Ge (Fd-3m), Au on Ge's site at the 90° Shockley partial, Burgers vector 1/6⟨112⟩, line along ⟨110⟩, glide plane (111), core structure: glide set, with the double-period reconstruction, one defect per 16.1 Å of line / r2SCAN / distance between Au and its closest neighboring atom at the core, charge -1: 2.44 Å / Löwdin charge on Au at the dislocation core in charge state -1: 0.70 e / separation between the most favourable binding site and the centre of the dislocation core in charge state -1: 1.0 Å / ΔV/V (Voronoi) of its most favorable site in the clean core (q = -1): 2.6 %